Simulation summary

Calculations on one impact of a neutral 5 eV Cl atom on bare Cu(111) (incident along the normal, on a line that passes 0.71 Å from Cu at the top and 1.90 Å from Cu at the top, slab at 0 K, depths below the host's highest atom, negative above it) with r2SCAN molecular dynamics (remark: one trajectory, not a mean) yield a depth z of the projectile 1.3 fs into the simulation of -3.22 angstrom, a depth z of the projectile 11.4 fs into the simulation of -2.59 angstrom, a depth z of the projectile 21 fs into the simulation of -1.96 angstrom, a depth z of the projectile 31.9 fs into the simulation of -1.36 angstrom, a depth z of the projectile 34.1 fs into the simulation of -1.31 angstrom and a depth z of the projectile 53.8 fs into the simulation of -1.41 angstrom.

With harmonic transition-state theory on RPBE//rev-vdW-DF2, we obtain for the reaction Ru(cymene)(chd)* → Ru(chd)* + cymene* on Ru(0001) precovered with 5.0 O per nm² (1.59 nm² cell, chd: 1,3-cyclohexadiene, cymene: p-cymene) (remark: DFT didn't follow the whole path; may be too fast, as any rise to the separated fragments isn't counted; the reactant is unbound in this method, so this means little) a log10 kf(200 °C) in s⁻¹ of -8.2, a log10 kf(300 °C) in s⁻¹ of -4.8 and a log10 kf(400 °C) in s⁻¹ of -2.3.

With HSE06 on r2SCAN geometries, we obtain for ruthenium diffusing interstitially in Ta5N6 [#193] (remark: not checked against measurements; a lower path may be missing; may be a little too low, as the path may rely on the cell's periodic images; a hybrid on so coarse a k-mesh is unreliable in a metal) a migration barrier within the (001) plane of 3.28 eV.

With DD-PBE0 on HSE06 geometries, we obtain for a carbon substitutional on oxygen next to an yttrium substitutional on zirconium (C_O–Y_Zr) in baddeleyite (zirconium dioxide) (charge +2, spin 1/2, on the O site with 3 Zr at a mean 2.09 Å, about C1 symmetry, nucleus: O with 1 C at 1.40 Å and 3 Zr at 2.24 to 2.57 Å, 1.4 Å from the atom with the most spin) a Fermi contact hyperfine coupling a_iso of ¹⁷O of -8.13 MHz, an anisotropic ¹⁷O hyperfine coupling constant b (A∥ = a + 2b) of -13.7 MHz, a ¹⁷O quadrupole coupling constant of -7.51 MHz and a site spin magnetisation (Voronoi-cell integration) of 0.087 electrons.

Calculations on the gas-phase dissociative ionization e⁻ + MgCl(NEt2) → Mg(NEt2) + Cl⁺ + 2 e⁻ with CCSD(T)//ωB97X-D3(BJ) (remark: not checked against measurements) yield a thermochemical onset at 0 K of 17.83 eV.

Calculations on Ag solute at the bcc Mo Σ17(530)[001] STGB (substituting for Mo, 1.15 solute atoms per nm²) with r²SCAN yield a nearest-neighbor Ag-Mo distance (shortest) of 2.75 angstrom, a Bader charge qB of the Ag impurity of -0.53 e and an additional expansion perpendicular to the boundary plane vs. the clean boundary of 0.02 angstrom.

With LAK on r2SCAN geometries, we obtain for an H atom (neighbours Ga at 1.55 Å (which has 3 O); nearest O at 2.73 and 2.88 Å; H at 2.28 Å) at an O vacancy holding two H (charge 0; as two H on metals; the missing O was bonded to 3 Ga; nearest metals Ga at 2.1 Å, Ga at 2.3 Å, Ga at 2.9 Å, Zn at 3.0 Å and Ga at 3.2 Å) in amorphous mixed oxide of indium, gallium and zinc in the atomic proportions 1:4:1 (remark: such values missed their lab check, which had only other elements; a learned potential made the glass; includes a lasting rearrangement of the glass) a nuclear quadrupole coupling constant C_Q of ²H of 0.078 MHz and an asymmetry parameter η of the electric field gradient tensor of 0.03.

With ωB97M-V/SMD//B3LYP-D4, we obtain for transition state 2 for oxidative attack of aqueous H2O2 on the Si-Si bond of the Si model cluster SiH2(SiH3)-SiH3 (1 further explicit water, etchant at 1 mol/L, multistep oxidation; at this point: Si-O forms, Si-Si breaks and O-O breaks) a Wiberg bond order (WBO) of the silicon–silicon bond to the leaving group of 0.88, an IAO charge on the central Si atom of 0.17 e, a leaving Si atom charge (IAO) of 0.56 e and a Wiberg bond index of the forming Si–O bond of 0.09.

With HSE06, we obtain for a magnesium substitutional on hafnium next to a titanium substitutional on hafnium (Mg_Hf–Ti_Hf) in HZO (HfZrO4) [#7] (polar orthorhombic phase, Hf and Zr in alternate (001) planes, charge -1, spin 1/2, about C1 symmetry, nucleus: O with 2 Hf at 2.02 to 2.21 Å and 1 Zr at 2.16 Å, 2.64 Å from the atom with the most spin) (remark: this charge is never the stable one) a Fermi contact hyperfine coupling a_iso of ¹⁷O of -11.2 MHz, an anisotropic ¹⁷O hyperfine coupling constant b (A∥ = a + 2b) of -10.2 MHz, a ¹⁷O quadrupole coupling constant of 1.79 MHz, a ηQ of 0.64, a site spin magnetisation (Voronoi-cell integration) of 0.057 electrons and an atomic s spin population ρs (PAW sphere) of 0.002 electrons.

Calculations on WF6(ads) on bare β-phase Si3N4(10-10) (coverage 0.76 per nm², intact) with r2SCAN+rVV10 (remark: the gap nearly closes, so it's sensitive to the cell and method; at best metastable, as a reacted form is lower in r2SCAN+rVV10; a bond of the surface opens) yield a closest bonding distance of adsorbate F to surface Si of 1.71 angstrom and a largest change in W-F bond length on adsorption of 0.298 angstrom.

Calculations on a Zn atom (bonded to 4 O; 3.77 Å from the defect) at interstitial H (charge -1; as H on metal; nearest metals Zn at 1.6 Å, Ga at 1.7 Å, Ga at 3.5 Å, In at 3.5 Å and In at 3.6 Å) in amorphous In-Ga-Zn oxide (In:Ga:Zn = 1:1:2) with LAK on r2SCAN geometries (remark: such values missed their lab check; a learned potential made the glass; usually not the lowest form at this charge) yield a C_Q(⁶⁷Zn) of 30.6 MHz.

Calculations on the reaction Ni(C2H5)* + F* → Ni vacancy + NiF(C2H5)(g) at a top Ni atom (originally bonded to 5 F) on NiF2(110) facet (1.20 nm² cell) with RPBE//r2SCAN+rVV10 (remark: not checked against measurements; another spin state is close in energy) yield an energy required for desorption of the etch product of 1.62 eV.

With r2SCAN+rVV10, we obtain for the band of the antisymmetric Ga-N stretch of N bonded to three Ga and Si (mixed with the Ga-N stretch of N bonded to two C and Ga; the lower in wavenumber of 2 such; one mode per cell) at the reacting site after the step SiMe3(NMe2) → SiMe3* + NMe2* on pristine GaN(10-10) (1.0 nm² cell) (remark: not checked against measurements; the product may have lower forms) an absolute IR intensity A per cell (E-field perpendicular to the surface) of 1.5 km/mol.

With DD-r2SCAN, we obtain for C on O's site next to F on O's site in α-quartz SiO2 [P3221] (net spin 1 μB at charge +2 and 0 μB at charge +1, in a metastable form at charge +1) (remark: one charge is never the lowest (negative U); a lower electronic state was found; the pair isn't bound at some charges; one vibration describes it poorly; such values missed their lab check) a Huang–Rhys factor on the q = +2 potential energy surface, starting from the q = +1 structure of 45, a ħΩ (charge +2, +2/+1 configuration coordinate) of 47 meV, a Huang–Rhys factor on the q = +1 potential energy surface, starting from the q = +2 structure of 63, a ħΩ (charge +1, +2/+1 configuration coordinate) of 37 meV, a FWHM at 0 K of the luminescence from electron capture by a centre of charge +2 of 0.57 eV and a full width at half maximum of the emission band at 0 K for hole capture at charge +1 of 0.49 eV.

Calculations on the reaction BH2* → BH* + H* (decomposition of an adsorbed fragment; the group's H moves to a surface Si atom that is bonded to its site) at the two atoms of one dimer (Si-BH2 and bare Si) on otherwise H-covered 3C-SiC(001)-2×1 (1.52 nm² cell) with rev-vdW-DF2//r2SCAN+rVV10 (remark: r2SCAN+rVV10 missed its lab check on barriers; other bonds change too; the surface rearranged as it relaxed) yield an E_act of 0.82 eV and a barrier for the reverse reaction of 0.99 eV.

Calculations on Sc at the coincidence interface between Cu(111) and bcc Ta(110) (one solute atom per 0.78 nm², matched at 14:10 surface cells, rotated by 10.2°, Ta strained by 3.1% and -2.7%) with PBEsol (remark: the same calculation in r2SCAN missed its lab check; an idealized interface, with no sites tried inside the Ta; the conductor would break within itself first) yield an effect of solute on work of separation, per solute atom, Rice-Wang (positive = cohesion-enhancing, negative = embrittling), Ta-side fracture surface carrying the solute of 0.41 eV.

With LAK on r2SCAN geometries, we obtain for an In atom (bonded to 4 O and 1 H; to 5 O without the defect; 2.02 Å from the defect) at an O vacancy holding one H (charge -1; as H on metal; the missing O was bonded to 3 In; nearest metals In at 2.0 Å, In at 2.1 Å, In at 2.3 Å, In at 3.1 Å and In at 3.3 Å) in amorphous mixed oxide of indium, gallium and zinc in the atomic proportions 4:1:1 (remark: such values missed their lab check, which had only other elements; a learned potential made the glass; metals trap two of the electrons, and in HSE06 such forms are almost never as stable as charge +1; includes a lasting rearrangement of the glass) a C_Q(¹¹⁵In) of 289 MHz.

With DD-PBE0 on HSE06 geometries, we obtain for a technetium substitutional on aluminum (Tc_Al) in alpha-aluminum oxide [#167] (charge 0, spin 1, about C1 symmetry, nucleus: O with 3 Al at 1.84 to 2.01 Å and 1 Tc at 2.05 Å, 2.05 Å from the atom with the most spin) a Fermi contact hyperfine coupling a_iso of ¹⁷O of -1.47 MHz, an anisotropic ¹⁷O hyperfine coupling constant b (A∥ = a + 2b) of -2.82 MHz, a ¹⁷O quadrupole coupling constant of 2.58 MHz and a site spin magnetisation (Voronoi-cell integration) of 0.032 electrons.

With HSE06 on r2SCAN geometries, we obtain for a Zn atom (bonded to 4 O; 2.52 Å from the defect) at an O vacancy (charge +2; the missing O was bonded to 1 In and 3 Zn; nearest metals Zn at 2.4 Å, In at 2.4 Å, Zn at 2.5 Å, Zn at 2.7 Å and Zn at 2.9 Å) in amorphous In-Zn oxide (In:Zn = 1:3) (remark: such values missed their lab check; a learned potential made the glass) a C_Q(⁶⁷Zn) of 26.9 MHz.

With transition-state theory on RPBE with r2SCAN+rVV10's prefactor, we obtain for a single Ti adatom at an A step (with a square microfacet) of Re(0001) (remark: the same calculation in r2SCAN+rVV10 missed its lab check on barriers) a single-path hop rate of a step-attached adatom along the step foot at 25 °C of 1.1e+07 s⁻¹, a single-path hop rate of a step-attached adatom along the step foot at 100 °C of 1.5e+08 s⁻¹, a single-path hop rate of a step-attached adatom along the step foot at 250 °C of 3e+09 s⁻¹ and a single-path hop rate of a step-attached adatom along the step foot at 400 °C of 1.6e+10 s⁻¹.

With r²SCAN, we obtain for a regular Zn atom (as a self-trapping site) near the interface of amorphous Al2O3 on amorphous InGaZn4O7 (0.4 Å into the amorphous InGaZn4O7 from interface 2, at a site bonded to 4 O, Fermi level at the VBM of amorphous InGaZn4O7) (remark: one site in one model; not checked against measurements) an E_form in charge state q = 0, referenced to the as-built neutral configuration of 0.00 eV.

Calculations on an O vacancy near the interface of amorphous Al2O3 on β-Ga2O3(-201) (1.1 Å into the β-Ga2O3 from interface 1, at a site bonded to 3 Ga) with HSE06 (remark: one site in one model; a metastable level; this method missed its lab check; includes rebonding) yield a vertical level above valence band of β-Ga2O3 (charge +1 to 0) of 3.48 eV, an E_relax after vertical transition (+1 → 0) of 1.49 eV, a vertical level above valence band of β-Ga2O3 (charge 0 to +1) of 0.75 eV, an E_relax after vertical transition (0 → +1) of 1.24 eV and a mass-weighted distortion ΔQ (+1/0) of 3.5 amu^½ Å.

With TASK, we obtain for P on Si's site with added H near the interface of HfO2 on Si(001) (8.5 Å into the Si from interface 1, the upper (001) face of Si against HfO2) (remark: one site in one model; one charge is only metastable; the passivant doesn't stay bonded at the defect; the same calculation in HSE06 missed its lab check) an energy of the +1/0 charge transition level above the valence-band maximum of silicon of -0.03 eV.

Calculations on a Ga atom (neighbours O at 1.83, 1.83 and 1.91 Å; nearest metal Ga at 2.68 Å; 4.28 Å from the defect) with the most spin in its sphere at an O vacancy holding one H (charge 0; as H on metal; the missing O was bonded to 4 Ga; nearest metals Ga at 1.7 Å, Ga at 2.0 Å, Ga at 2.1 Å, Ga at 2.1 Å and Ga at 3.3 Å) in amorphous oxide of In and Ga in the atomic ratio 1:2 with HSE06 on r2SCAN geometries (remark: a learned potential made the glass; this form is never the stable one in HSE06) yield a s contribution to the local spin moment in the PAW sphere of 0.084 electrons, a np↑ − np↓ within the atomic PAW sphere of 0.102 electrons and an on-site d spin population (PAW sphere) of 0.019 electrons.